DFT results

- surface dissociation step CH2C(CH)N* + * → CHC(CH)N* + H* on Co/Si-terminated CoSi2(110): harmonic transition-state theory on RPBE//rev-vdW-DF2 log10(k1/s⁻¹), forward step, T = 200 °C 7.2, log10(k1/s⁻¹), forward step, T = 300 °C 8.3, log10(k1/s⁻¹), forward step, T = 400 °C 9.0, log10(k_rev/s⁻¹) at 300 °C, per site at unit coverages 10.4
- reaction CH3CH2OH* → CH3CHOH* + H* on Ru(0001) precovered with 1.3 DMBD per nm², 1.59 nm² cell, dmbd: 2,3-dimethylbutadiene: harmonic transition-state theory on optB88-vdW//rev-vdW-DF2 (remark: the same calculation in rev-vdW-DF2 missed its lab check on clean surfaces' barriers) log10(k1/s⁻¹), forward step, T = 200 °C 4.9, log10(k1/s⁻¹), forward step, T = 300 °C 6.3, log10(k1/s⁻¹), forward step, T = 400 °C 7.2, log10(k_rev/s⁻¹) at 300 °C, per site at unit coverages 5.9
- reaction Ta(NH3)(Cp)* → Ta(NH3)* + (Cp)* on N-terminated ε-TaN(10-11): harmonic transition-state theory on RPBE//rev-vdW-DF2 (remark: the barrier may be far too high, as the path may not begin at the reactant's lowest pose; DFT didn't follow the whole path) log10(k1/s⁻¹), forward step, T = 200 °C 5.1, log10(k1/s⁻¹), forward step, T = 300 °C 6.9, log10(k1/s⁻¹), forward step, T = 400 °C 8.2, log10(k_rev/s⁻¹) at 300 °C, per site at unit coverages 10.9
- reaction CH2NH* → CH2N* + H* on Al-terminated D023-ZrAl3(110): harmonic transition-state theory on RPBE//rev-vdW-DF2 log10(k1/s⁻¹), forward step, T = 200 °C 2.7, log10(k1/s⁻¹), forward step, T = 300 °C 4.5, log10(k1/s⁻¹), forward step, T = 400 °C 5.9, log10(k_rev/s⁻¹) at 300 °C, per site at unit coverages 0.0, log10 of the reactive uptake coefficient per gas-surface collision at T = 300 °C -4.2
- CH3CCH2* → CH3CCH* + H* on the Si/Ti-terminated C54-TiSi2(131) surface (lattice parameters a < b < c): harmonic transition-state theory on rev-vdW-DF2 (remark: this method missed its lab check on barriers) log10(k1/s⁻¹), forward step, T = 200 °C 9.5, log10(k1/s⁻¹), forward step, T = 300 °C 10.2, log10(k1/s⁻¹), forward step, T = 400 °C 10.7, log10(k_rev/s⁻¹) at 300 °C, per site at unit coverages 8.6
- NH2* decomposition into NH* and H* on rhodium (211) precovered with 9.4 NH nm⁻², lateral cell area: 1.07 nm²: harmonic transition-state theory on r2SCAN+rVV10//rev-vdW-DF2 (remark: the same calculation in rev-vdW-DF2 missed its lab check on clean surfaces' barriers; the slab's lower magnetic state isn't used) log10(k1/s⁻¹), forward step, T = 200 °C -5.3, log10(k1/s⁻¹), forward step, T = 300 °C -2.1, log10(k1/s⁻¹), forward step, T = 400 °C 0.2, log10(k_rev/s⁻¹) at 300 °C, per site at unit coverages 3.9
- reaction NiCp2* → Ni(Cp)* + (Cp)* on Al-terminated Ni2Al3(10-11): harmonic transition-state theory on r2SCAN+rVV10//rev-vdW-DF2 (remark: the same calculation in rev-vdW-DF2 missed its lab check on barriers; may include the slab's own magnetism; DFT didn't follow the whole path; the saddle is mainly another motion than the bond's breaking) log10(k1/s⁻¹), forward step, T = 200 °C 3.4, log10(k1/s⁻¹), forward step, T = 300 °C 5.1, log10(k1/s⁻¹), forward step, T = 400 °C 6.3, log10(k_rev/s⁻¹) at 300 °C, per site at unit coverages -23.8, log10 of the reactive uptake coefficient per gas-surface collision at T = 300 °C -0.1
- reaction MoHCp(CO)3* → MoH(cyclo[CCHCHCHCH])(CO)3* + H* on Mo(110) precovered with 11.4 H per nm², lateral cell area: 1.75 nm²: harmonic transition-state theory on optB88-vdW//rev-vdW-DF2 (remark: the same calculation in rev-vdW-DF2 missed its lab check on clean surfaces' barriers; it may split as it lands; the barrier may be far too high, as the path may not begin at the reactant's lowest pose; may be too fast, as any rise to the separated fragments isn't counted) log10(k1/s⁻¹), forward step, T = 200 °C -6.0, log10(k1/s⁻¹), forward step, T = 300 °C -2.7, log10(k1/s⁻¹), forward step, T = 400 °C -0.4
- the reaction CHNH2* → NH2* + CH* on Si/Ti-terminated Ti5Si3(0001): harmonic transition-state theory on r2SCAN+rVV10//rev-vdW-DF2 (remark: the same calculation in rev-vdW-DF2 missed its lab check on barriers; run without spin, with rev-vdW-DF2's change with spin added; the program warned about an electronic state) log10(k1/s⁻¹), forward step, T = 200 °C 6.7, log10(k1/s⁻¹), forward step, T = 300 °C 8.0, log10(k1/s⁻¹), forward step, T = 400 °C 8.9, log10(k_rev/s⁻¹) at 300 °C, per site at unit coverages -4.1
- reaction Ir(hfac)(CO)2* → Ir(CF3C(O)CC(CF3)O)(CO)2* + H* on Ir(100), hfac: hexafluoroacetylacetonate: harmonic transition-state theory on rev-vdW-DF2 (remark: this method missed its lab check on barriers; it probably has a faster way to split) log10(k1/s⁻¹), forward step, T = 200 °C 7.8, log10(k1/s⁻¹), forward step, T = 300 °C 8.7, log10(k1/s⁻¹), forward step, T = 400 °C 9.3, log10(k_rev/s⁻¹) at 300 °C, per site at unit coverages 4.0, log10 of the reactive uptake coefficient per gas-surface collision at T = 300 °C 0.0
- TaBr5* → TaBr4* + Br* on Al-terminated Al3Ta(110) with 7.2 Br nm⁻² preadsorbed, lateral cell area: 1.4 nm²: harmonic transition-state theory on optB88-vdW//rev-vdW-DF2 (remark: the same calculation in rev-vdW-DF2 missed its lab check on clean surfaces' barriers; the surface itself rearranges; the layer has a lower arrangement that the search missed; the layer rearranges into a higher form than its reference, and a lower one may exist; may include a further rebuilding of the surface; only an estimate, as no saddle converged; may be too fast, as any rise to the separated fragments isn't counted) log10(k1/s⁻¹), forward step, T = 200 °C 1.9, log10(k1/s⁻¹), forward step, T = 300 °C 3.8, log10(k1/s⁻¹), forward step, T = 400 °C 5.1
- surface reaction cyclo[CCHCHCHCH](ads) → cyclo[CCCHCHCH](ads) + H(ads) on ScSi(010) with Sc/Si termination (cell with c < a < b): harmonic transition-state theory on r2SCAN+rVV10//rev-vdW-DF2 (remark: the same calculation in rev-vdW-DF2 missed its lab check on barriers) log10(k1/s⁻¹), forward step, T = 200 °C 2.1, log10(k1/s⁻¹), forward step, T = 300 °C 4.1, log10(k1/s⁻¹), forward step, T = 400 °C 5.5, log10(k_rev/s⁻¹) at 300 °C, per site at unit coverages 3.2